First-principles data

Within DFT (PBEsol), β-NaFeO2-type zinc germanium dinitride(1 0 0) surface (13.6 Å film) is found to have an electron affinity (EA) of 4.42 eV.

The (11-20) surface of In2GaAlN4 (P3m1) (6.7 Å film) was studied in DFT (LDA), where its electron affinity (EA) equals 4.87 eV.

A two-dimensional structure of Hf₃S₅Se (R3) (1 layer) was studied in r2SCAN+D3(BJ), where its electron affinity (EA) equals 5.02 eV.

lithium fluoride(1 1 0) surface (10.1 Å film) was studied in HSE06@PBE, where its electron affinity (EA) equals 0.91 eV. Measurements on LiF (Fm-3m) find an electron affinity of 1 eV (nanostructure, 15 nm nanocrystalline film on Si(001), not epitaxial, (e).

Within DFT (PBEsol), 2H-aluminum monophosphide(101̄0) surface (16.7 Å film) is found to have an electron affinity (EA) of 3.97 eV.

Within DFT (LDA), a Zr dopant on a Sn site (site 1 of 2) in a sheet of Sn₃Se₂S₄ (1 in 12) is found to have an electron affinity (EA) of 5.83 eV.

A two-dimensional structure of ordered Sn₀.₅Ge₀.₅Se (Pmc2₁) (3 layers) was studied in DFT (LDA) (remark: doubtful), where its electron affinity (EA) equals 4.65 eV.

A two-dimensional structure of ordered InTe₀.₅Se₀.₅ (Cm) (2 layers) was studied in PBE+D3(BJ) (remark: doubtful), where its electron affinity (EA) equals 4.29 eV.

A sheet of Pt3Se5S was studied in DFT (r2SCAN) (remark: doubtful), where its electron affinity (EA) equals 4.46 eV.

ordered AlP₀.₄As₀.₆(1 0 0) surface (I4̄m2) (7.9 Å film) was studied in DFT (LDA), where its electron affinity (EA) equals 4.35 eV.

Within DFT (PBE), the (100) surface of Rb2S3 (Cmc21) (3.7 Å film) is found to have an electron affinity (EA) of 2.96 eV.

A two-dimensional structure of HfSSe (C2/m) (1 layer) was studied in HSE06@PBE (remark: doubtful: the k-points may have missed a band edge, or a crossing of bands), where its electron affinity (EA) equals 4.62 eV.